Computed values

Compound  Space group  Theory  Remark  ΔE_mix vs. P6̄2m TiCoSi and P6̄2m TiRuSi [meV/atom]
Ti₃Co₂RuSi₃  Amm2  DFT (r2SCAN)  doubtful: the cell and its end members may not have kept one structure  7.209